Calculated properties

compound	space group	case	method	remark	result
Hf2Sc4CuAu	Pmmm	+1.5% shear strain between [010] and [001]	BEEF-vdW	-	N(E) within ~0.2 eV of EF 1.105 states/eV per atom
UAgGa	No. 194	-	PBEsol+D3(BJ)-ATM	-	N(E) within ~0.2 eV of EF 1.331 states/eV per atom; spin polarization ratio near the Fermi energy 48.03 %; largest atomic spin magnetic moment 2.107 μ_B
Mg2HfSbO6	R3	-	DFT-PBEsol	doubtful: the average over energy may be far from the value at the Fermi level itself, and can even change the other way	N(E) within ~0.2 eV of EF 0.424 states/eV per atom
TiNiCo2	No. 123	-	DFT (LDA)	-	N(E) within ~0.2 eV of EF 1.194 states/eV per atom; average vF 2.143 10⁵ m/s; spin polarization ratio near the Fermi energy -18.40 %; largest atomic spin magnetic moment 0.581 μ_B
SrCuSn	No. 194	-	MS0	-	N(E) within ~0.2 eV of EF 0.766 states/eV per atom
CaAuAs	No. 129	-	DFT-PBEsol	-	N(E) within ~0.2 eV of EF 0.122 states/eV per atom; ΔE (vs. P-6m2 phase) 115.2 meV per atom
NiPtPdCu	No. 216	-	DFT-HSE06	-	N(E) within ~0.2 eV of EF 0.621 states/eV per atom; spin polarization ratio near the Fermi energy -76.01 %; largest atomic spin magnetic moment 1.331 μ_B
Co2AlSi2	P-3m1	-3% biaxial strain in the (0001) plane	revTPSS	-	N(E) within ~0.2 eV of EF 0.260 states/eV per atom
GaSb	I-4m2	-	rev-vdW-DF2	-	N(E) within ~0.2 eV of EF 0.420 states/eV per atom; average vF 11.34 10⁵ m/s; relative energy vs. the wurtzite polymorph 151.1 meV per atom
Zn2InSb2	No. 139	+2.4% isotropic strain within the (110) plane	DFT-HSE06	-	N(E) within ~0.2 eV of EF 0.271 states/eV per atom; energy difference ΔE with respect to the unstrained lattice 4.659 meV per atom; mean in-plane stress σ∥ (positive = tensile) 1.065 GPa
BaCu4Sb2	No. 166	-	DFT-HSE06	-	N(E) within ~0.2 eV of EF 0.204 states/eV per atom
MoRu3	No. 25	-	LDA (VWN)	-	N(E) within ~0.2 eV of EF 0.918 states/eV per atom; average vF 4.532 10⁵ m/s